Calculations on an O atom (bonded to 2 In and 1 Ga; 2.69 Å from the defect) at an O vacancy holding one H (charge -1; as H on metal; the missing O was bonded to 3 In and 1 Zn; nearest metals In at 1.7 Å, Zn at 2.0 Å, In at 2.5 Å, In at 2.7 Å and In at 2.8 Å) in amorphous InGaZnO4 of low density (5.53 g/cm³) with r2SCAN (remark: such values missed their lab check; a learned potential made the glass; it may ionize in a larger cell; metals trap two of the electrons, and in HSE06 such forms are almost never as stable as charge +1) yield a quadrupole coupling C_Q of ¹⁷O of 4.97 MHz and a field-gradient asymmetry η of 0.45.